Calculated properties

compound; symmetry; system; theory; remark; result
Sr2SnSe3; P-3m1; -; GLLB-SC; -; hole mass (harmonic mean over directions) 0.634 m_e
KRb3BeP2; R3m, #160; -; DFT-PBEsol; -; "hole mass (harmonic mean over directions) 2.002 m_e; shear modulus (Hill average) 8.12 GPa; Young's modulus (Hill average) 21.05 GPa; highest zone-centre vibration of the computed cell 850.0 cm⁻¹; energy of mixing from Rb4BeP2 and K4BeP2 in the R-3m structure 5.505 meV/atom; Poisson's ratio (Hill average) 0.296"
BaCaY4O8; F-43m, #216; -; DFT-HSE06; -; "hole mass (harmonic mean over directions) 1.682 m_e; energy of mixing from BaY2O4 and CaY2O4 in the Fd-3m structure 10.09 meV/atom"
HfZr2S3Se3; P3m1, #156; -; r2SCAN+D3(BJ); -; hole mass (harmonic mean over directions) 0.327 m_e
SnPt2Se6; C2/m, #12; -; LMBJ; -; hole mass (harmonic mean over directions) 0.409 m_e
CsCdGaCl6; P312, #149; -; DFT-r2SCAN; doubtful; hole mass (harmonic mean over directions) 3.211 m_e
Ag2GeSiSe4; Fmm2, #42; -; DFT (LDA); -; hole mass (harmonic mean over directions) 0.511 m_e
AsB3O6; C2; -; DFT (LDA); -; hole mass (harmonic mean over directions) 2.996 m_e
BeCdZn2Se4; R3m; -; DFT-r2SCAN; -; hole mass (harmonic mean over directions) 0.402 m_e
AuReO4; I-4, #82; -; mBEEF; -; hole mass (harmonic mean over directions) 1.540 m_e
Cs2Cd2SSe2; C2/m; -; mBEEF; doubtful; hole mass (harmonic mean over directions) 0.946 m_e
Ba2IrH5; I4mm; -; HSE12s; doubtful; hole mass (harmonic mean over directions) 1.174 m_e
PbLu2O4; Cmcm; -; DFT-PBEsol; -; "hole mass (harmonic mean over directions) 0.933 m_e; highest zone-centre vibration of the computed cell 544.9 cm⁻¹"
LaYO2H2; P-4m2; 1 + 1 superlattice; SG4; -; "hole mass (harmonic mean over directions) 1.538 m_e; shear modulus (Hill average) 65.61 GPa; Young's modulus (Hill average) 166.6 GPa; Poisson's ratio (Hill average) 0.270; longitudinal speed of sound in a polycrystal 6.182 km/s; transverse speed of sound in a polycrystal 3.471 km/s"
BaGa2S2Te2; Cccm, #66; -; r2SCAN+D3(BJ)-ATM; -; hole mass (harmonic mean over directions) 0.654 m_e
NaSr2AsO; P4/mmm, #123; -; DFT-r2SCAN; -; hole mass (harmonic mean over directions) 0.228 m_e
Cd3Zn2SeTe4; R3m; -; DFT (LDA); doubtful: the gap is so narrow that the bands may be inverted; hole mass (harmonic mean over directions) 0.111 m_e
Ag2TeF6; R-3, #148; -; rVV10; doubtful; hole mass (harmonic mean over directions) 5.793 m_e
Mg2Pb2SSe3; P3m1, #156; -; SCAN; -; hole mass (harmonic mean over directions) 0.581 m_e
CaAg2S2; P-3m1, #164; -; TASK; -; hole mass (harmonic mean over directions) 0.571 m_e
AlB2P2Sb; P3m1, #156; -; MS0; -; hole mass (harmonic mean over directions) 0.306 m_e
MgHgS2; Cm; -; TASK; -; hole mass (harmonic mean over directions) 1.163 m_e
ZnAlAsS; R3m; -; DFT-r2SCAN; -; hole mass (harmonic mean over directions) 0.305 m_e
Cs2SCl4Br2; I4/mmm, #139; -; DFT-PBEsol; -; "hole mass (harmonic mean over directions) 2.071 m_e; shear modulus (Hill average) 6.63 GPa; Young's modulus (Hill average) 16.70 GPa; elastic constant C11 22.70 GPa; elastic constant C12 5.77 GPa; elastic constant C13 8.06 GPa"